With r2SCAN ΔSCF on r2SCAN+rVV10 geometries, we obtain for a Cl atom (bonded to Nb; Cl-Nb 2.31 Å) of intact adsorbed NbCl5 on am-HfO2 with a surface OH concentration of 6.7 per nm² (coverage 0.84 per nm²) (remark: not checked against measurements; one small patch, and a learned potential made the glass; a bond of the surface opens) a Cl 2p3/2 binding energy shift with respect to the mean Cl bonded to Nb in the free NbCl5 molecule (5 atoms) of -2.23 eV, an initial-state effect on the chlorine 2p3/2 binding-energy shift with respect to Cl bound to Nb in gas-phase NbCl5, an average over 5 such atoms of -1.46 eV and a final-state (screening) contribution to the Cl 2p3/2 binding-energy shift relative to Cl bonded to Nb in gaseous NbCl5, averaged over 5 such atoms of -0.77 eV.
Calculations on a Cl atom (bonded to W, and to Co and Si of the surface) of intact adsorbed WOCl4 on clean Si-Co-Si trilayer-terminated CoSi2(111) (coverage 0.91 per nm²) with r2SCAN ΔSCF on r2SCAN+rVV10 geometries (remark: not checked against measurements; partly dissociated, with a bond stretched by over 18%; at best metastable, as a reacted form is lower) yield a Cl 2p3/2 BE shift (after adding the work function of the surface without adsorbates, reference: Cl attached to W in WOCl4 vapor) of -2.23 eV, a Cl 2p3/2 BE shift, initial-state part (adsorbate-free surface WF added, reference: Cl bonded to W in gas-phase WOCl4) of 0.43 eV and a Cl 2p3/2 BE shift due to final-state effects, referenced to Cl bound to W in WOCl4 vapor (WF of the adsorbate-free surface added to the BE) of -2.66 eV.
With PBEsol ΔSCF on r2SCAN+rVV10 geometries, we obtain for a Cl atom (bonded to Si, and to Si of the surface; Cl-Si 2.22 Å, Cl-surface Si 2.25 Å; one of 2 alike) of intact adsorbed SiHCl3 on bare (0001) β-Si3N4 (coverage 0.67 per nm²) (remark: not checked against measurements; the surface is metastable, as it has a lower form; at best metastable, as a reacted form is lower) a Cl 2p3/2 binding energy shift relative to Cl bonded to Si in gas-phase SiHCl3 of -0.06 eV.
With r2SCAN ΔSCF on r2SCAN+rVV10 geometries, we obtain for a Cl atom (in Cl2Ti; bonded to Ti, and to Co of the surface; one of 2 alike) of the adsorbed product of the step TiCl3* → TiCl2* + Cl* (earlier: TiCl4 dissociates at its bond to Cl) on clean Co(0001) surface (coverage 1.19 per nm²) (remark: not checked against measurements; the product may have lower forms) a Cl 2p3/2 BE shift (after adding the work function of the surface without adsorbates, reference: Cl attached to Ti in TiCl4 vapor) of -2.51 eV, a Cl 2p3/2 BE shift, initial-state part (adsorbate-free surface WF added, reference: Cl bonded to Ti in gas-phase TiCl4) of -0.19 eV and a Cl 2p3/2 BE shift due to final-state effects, referenced to Cl bound to Ti in TiCl4 vapor (WF of the adsorbate-free surface added to the BE) of -2.32 eV.
Calculations on a Cl atom (bonded to Al of the surface; accepting an H bond from N) of reacted BCl3 (split into BCl2F (with F from the slab, with no bond to the surface) and Cl (on Al)) on AlN(10-10), with one F on each top Al and one H on each top N (coverage 1.08 per nm²) with r2SCAN ΔSCF on r2SCAN+rVV10 geometries (remark: not checked against measurements; other products may be lower) yield a Cl 2p3/2 binding energy shift relative to Cl bonded to B in gas-phase BCl3 of -1.76 eV, a Cl 2p3/2 binding-energy shift excluding final-state relaxation, relative to Cl bound to B in gaseous BCl3 of -0.39 eV and a core-hole screening part of the Cl 2p3/2 CLS relative to Cl bonded to B in an isolated BCl3 molecule of -1.37 eV.
Calculations on a Cl atom (in ClMoO2; bonded to Mo) of the adsorbed product of the step C-H* + MoO2Cl2 → C-MoO2Cl* + HCl on diamond(111), with one H on each top C atom (coverage 1.14 per nm²) with HSE06 ΔSCF on r2SCAN+rVV10 geometries (remark: not checked against measurements; the product may have lower forms; less sure, as electrons probably drifted into a level that the hole pulls down) yield a Cl 2p3/2 binding energy shift relative to Cl bonded to Mo in gas-phase MoO2Cl2 of -3.09 eV.
Calculations on a Cl atom (bonded to 3 W of the surface; one of 3 alike) of reacted PCl3 (split into P (on W) and 3 × Cl (on W)) on clean W(110) surface (coverage 0.88 per nm²) with r2SCAN ΔSCF on r2SCAN+rVV10 geometries (remark: not checked against measurements; other products may be lower) yield a Cl 2p3/2 BE shift (after adding the work function of the surface without adsorbates, reference: Cl attached to P in PCl3 vapor) of -1.92 eV, a Cl 2p3/2 BE shift, initial-state part (adsorbate-free surface WF added, reference: Cl bonded to P in gas-phase PCl3) of 1.02 eV and a Cl 2p3/2 BE shift due to final-state effects, referenced to Cl bound to P in PCl3 vapor (WF of the adsorbate-free surface added to the BE) of -2.94 eV.
Calculations on a Cl atom (in ClH2Si; bonded to Si) of reacted SiH2Cl2 (split into ClH2Si (on Ge) and Cl (on Si)) on bare Si0.5Ge0.5(100), with buckled dimers (p(2×2)) (coverage 0.82 per nm²) with PBEsol ΔSCF on r2SCAN+rVV10 geometries (remark: not checked against measurements; one random arrangement of the alloy; other products may be lower) yield a Cl 2p3/2 binding energy shift relative to Cl bonded to Si in gas-phase SiH2Cl2 of -1.98 eV.